Simulation summary

compound & system & theory & remark & centre of the Zr d level in the conduction band measured from the top of the valence band [eV] & energy above the valence band edge of the bottom of the conduction-band Zr d level [eV] & E_max(Zr d level in CB) − E_v [eV] & fractional occupancy f of the Zr d resonance in the conduction band [%] & Zr weight (Zr d level in CB) [%] \\
\hline
MgZnO2 (Pmc21) with Zr on 12.5% of the Mg sites (2.6×10²¹ cm⁻³) & ordered alloy, periodic array of neutral dopants, at the undoped r2SCAN lattice, site symmetry m, no spin-orbit coupling & TASK on r²SCAN geometries & not checked against measurements; the host is distorted throughout the cell; another form is close in energy, and other methods may prefer it & 6.70 & 5.46 & 9.40 & 0.0 & 51 \\